SiMe2(NMe2)2 adsorbed on amorphous InGaZnO4 with 6.9 OH per nm², coverage 0.86 per nm², intact by r²SCAN+rVV10 (remark: one small patch, and a learned potential made the glass; the surface is metastable, as it has a lower form; a bond of the surface opens) → sum of the net atomic Bader charges over the adsorbate 0.17 e, change in vacuum level on adsorption -0.40 eV
MoO2F adsorbed on the Mo(110) surface precovered with 7.1 × 10^14 C atoms/cm², surface cell area 1.12 nm² by rev-vdW-DF2 (remark: the surface itself rearranges; the layer has a lower arrangement that the search missed; the search may have missed a lower arrangement of the layer; may include a further rebuilding of the surface) → Bader net charge Q_ads -0.71 e, change in surface work function after adsorption 0.83 eV, highest-frequency harmonic mode of the adsorbate 651 cm^-1
(3-aminopropyl)triethoxysilane adsorbed on Si(100)-(2×1), with one H on each dimer atom, coverage 0.42 per nm², intact by r²SCAN+rVV10 → sum of the net atomic Bader charges over the adsorbate 0.00 e, change in vacuum level on adsorption -0.41 eV
SiMe3(OMe) adsorbed on bare RuAl(110), molecular adsorption, coverage 1.00 nm⁻² by r²SCAN+rVV10 (remark: at best metastable, as a reacted form is lower in r2SCAN+rVV10) → sum of the net atomic Bader charges over the adsorbate -0.02 e, Φ(with adsorbate) − Φ(without adsorbate) -1.22 eV
BF on the (211) surface of iridium by rev-vdW-DF2 → Bader net charge Q_ads 0.12 e, work-function difference between the surface with and without the adsorbate, one adsorbate per 1.09 nm² 0.17 eV, highest-frequency harmonic mode of the adsorbate 1152 cm^-1
Ti(cyclo[CCHCHCHCHCH])(C6H6) adsorbed on Al-terminated Al3Ti(110) by rev-vdW-DF2 → Bader net charge Q_ads -0.33 e, work-function difference between the surface with and without the adsorbate, one adsorbate per 1.87 nm² -0.60 eV, highest-frequency harmonic mode of the adsorbate 3122 cm^-1
OH on the Si-terminated tetragonal MoSi2(112) surface at an initial O coverage of 14.5 atoms/nm², surface cell area 1.24 nm² by rev-vdW-DF2 (remark: the surface itself rearranges; the layer rearranges into a lower form than its reference; the layer has a lower arrangement that the search missed; may include a further rebuilding of the surface) → Bader net charge Q_ads -0.79 e, change in surface work function after adsorption -0.08 eV, highest-frequency harmonic mode of the adsorbate 3707 cm^-1
PH3 adsorbed on a free sheet of graphene, coverage 0.77 per nm², intact by r²SCAN+rVV10 → sum of the net atomic Bader charges over the adsorbate 0.00 e, Φ(with adsorbate) − Φ(without adsorbate) -0.01 eV
TiBr4 on the bare rhodium (111) surface, molecular adsorption, coverage 1.01 nm⁻² by r²SCAN+rVV10 (remark: partly dissociated, with a bond stretched by over 18%) → sum of the net atomic Bader charges over the adsorbate -0.21 e, Φ(with adsorbate) − Φ(without adsorbate) -0.48 eV
C2H2 adsorbed on bare TiN(100), coverage 0.86 per nm², intact by r²SCAN+rVV10 (remark: some Bader basins are ill defined) → sum of the net atomic Bader charges over the adsorbate -0.98 e
Ti(OiPr)4 adsorbed on bare bixbyite In2O3(111), molecular adsorption, coverage 0.56 nm⁻² by r²SCAN+rVV10 → sum of the net atomic Bader charges over the adsorbate 0.01 e, change in vacuum level on adsorption -1.07 eV
RuCp2 adsorbed on α-cristobalite SiO2(101) with 4.9 F per nm², coverage 0.61 per nm², intact by r²SCAN+rVV10 → sum of the net atomic Bader charges over the adsorbate 0.03 e, change in vacuum level on adsorption -0.15 eV
CF2 on the bare copper (100) surface, molecular adsorption, coverage 0.99 nm⁻² by r²SCAN+rVV10 → sum of the net atomic Bader charges over the adsorbate -0.40 e, Φ(with adsorbate) − Φ(without adsorbate) 0.17 eV
MgCp2 adsorbed on bare Ru(0001), molecular adsorption, coverage 0.99 nm⁻² by r²SCAN+rVV10 (remark: partly dissociated, with a bond stretched by over 18%) → sum of the net atomic Bader charges over the adsorbate 0.26 e, Φ(with adsorbate) − Φ(without adsorbate) -1.65 eV
H2O adsorbed at a fluorinated α-Al2O3(1-102) surface carrying 8.2 singly coordinated and 8.2 bridging F atoms per nm², molecular adsorption, coverage 0.82 nm⁻² by r²SCAN+rVV10 (remark: the surface is metastable, as it has a lower form; a bond of the surface opens) → sum of the net atomic Bader charges over the adsorbate 0.02 e, change in vacuum level on adsorption -1.69 eV
Hf(OiPr)4 adsorbed on bare W(110), coverage 0.67 per nm², intact by r²SCAN+rVV10 → sum of the net atomic Bader charges over the adsorbate -0.55 e, Φ(with adsorbate) − Φ(without adsorbate) -1.55 eV
SiHCl2 adsorbed on CsCl-type RuSi(110) with Ru/Si termination by rev-vdW-DF2 → Bader net charge Q_ads -0.02 e, work-function difference between the surface with and without the adsorbate, one adsorbate per 0.97 nm² 0.33 eV, highest-frequency harmonic mode of the adsorbate 1648 cm^-1
CO2 on the bare cobalt (0001) surface, molecular adsorption, coverage 1.19 nm⁻² by r²SCAN+rVV10 → sum of the net atomic Bader charges over the adsorbate -0.05 e, Φ(with adsorbate) − Φ(without adsorbate) -0.14 eV, adsorbate magnetic moment, Hirshfeld spin analysis, magnitude 0.03 μB
ZrCl4 on the bare palladium (111) surface, molecular adsorption, coverage 0.95 nm⁻² by r²SCAN+rVV10 → sum of the net atomic Bader charges over the adsorbate -0.02 e, Φ(with adsorbate) − Φ(without adsorbate) 0.57 eV
Mo(CO)6 on clean NiSi(010) (Pnma setting, b the shortest axis), molecular adsorption, coverage 0.89 nm⁻² by r²SCAN+rVV10 (remark: the thin slab distorts; the surface is metastable, as it has a lower form; at best metastable, as a reacted form is lower in r2SCAN+rVV10; a bond of the surface opens) → sum of the net atomic Bader charges over the adsorbate -2.38 e, Φ(with adsorbate) − Φ(without adsorbate) 0.17 eV
atomic C adsorbed on Al/Rh-terminated RhAl(110) by rev-vdW-DF2 → Bader net charge Q_ads -1.64 e, work-function difference between the surface with and without the adsorbate, one adsorbate per 1.01 nm² -0.01 eV, highest-frequency harmonic mode of the adsorbate 793 cm^-1
NH2 adsorbed on the (10-12) facet of NbSi2 with Si as the terminating layer by rev-vdW-DF2 → Bader net charge Q_ads -0.70 e, work-function difference between the surface with and without the adsorbate, one adsorbate per 1.53 nm² -0.42 eV, highest-frequency harmonic mode of the adsorbate 3460 cm^-1
AlMeCl2 adsorbed on bare Ge(100), with buckled dimers (p(2×2)), coverage 0.78 per nm², intact by r²SCAN+rVV10 → sum of the net atomic Bader charges over the adsorbate 0.07 e, change in vacuum level on adsorption 0.01 eV
Ta(CH3OH)(NH2)_ad on N-term. ε-TaN(10-11) by rev-vdW-DF2 → Bader net charge Q_ads 0.80 e, work-function difference between the surface with and without the adsorbate, one adsorbate per 1.12 nm² -1.08 eV, highest-frequency harmonic mode of the adsorbate 3428 cm^-1
BCl3 adsorbed on bare Cu2O(111), coverage 0.81 per nm², intact by r²SCAN+rVV10 (remark: the surface is metastable, as it has a lower form) → sum of the net atomic Bader charges over the adsorbate 0.20 e, change in vacuum level on adsorption 0.14 eV
TiCl4 adsorbed on monolayer WS2 (freestanding), molecular adsorption, coverage 0.72 nm⁻² by r²SCAN+rVV10 → sum of the net atomic Bader charges over the adsorbate -0.01 e, change in vacuum level on adsorption 0.00 eV
SiH3(NiPr2) on the bare AlN(10-10) surface, molecular adsorption, coverage 1.08 nm⁻² by r²SCAN+rVV10 (remark: at best metastable, as a reacted form is lower in r2SCAN+rVV10) → sum of the net atomic Bader charges over the adsorbate -0.15 e, change in vacuum level on adsorption -1.40 eV
atomic fluorine on the bare RuO2(110) surface, coverage of 0.85 nm⁻² by r²SCAN+rVV10 (remark: the slab's magnetism is unchecked; the slab's magnetism is probably much exaggerated) → sum of the net atomic Bader charges over the adsorbate -0.58 e, Φ(with adsorbate) − Φ(without adsorbate) 0.51 eV, adsorbate magnetic moment, Hirshfeld spin analysis, magnitude 0.14 μB
Co(tmeda)(CH3)Cl adsorbed on Al/Co-terminated CoAl(110), tmeda: tetramethylethylenediamine by rev-vdW-DF2 (remark: some starts fell apart, so it may be short-lived) → Bader net charge Q_ads -0.94 e, work-function difference between the surface with and without the adsorbate, one adsorbate per 1.6 nm² -1.53 eV, highest-frequency harmonic mode of the adsorbate 3055 cm^-1
Co(iPr-dad)2 adsorbed on Si-terminated CoSi2(111) precovered with 4.0 I per nm², 1.49 nm² cell, iPr-dad: 1,4-diisopropyl-1,4-diazabutadiene by rev-vdW-DF2 → Bader net charge Q_ads 0.35 e, change in surface work function after adsorption -1.00 eV, highest-frequency harmonic mode of the adsorbate 3108 cm^-1
SiH2Cl2 adsorbed on a bare anatase TiO2(101) slab, molecular adsorption, coverage 0.86 nm⁻² by r²SCAN+rVV10 (remark: at best metastable, as a reacted form is lower in r2SCAN+rVV10) → sum of the net atomic Bader charges over the adsorbate 0.05 e, change in vacuum level on adsorption -0.58 eV
adsorbed CH3C(C)NC on Co/Si-terminated CoSi(100) by rev-vdW-DF2 → Bader net charge Q_ads -1.37 e, work-function difference between the surface with and without the adsorbate, one adsorbate per 1.17 nm² -0.15 eV, highest-frequency harmonic mode of the adsorbate 3041 cm^-1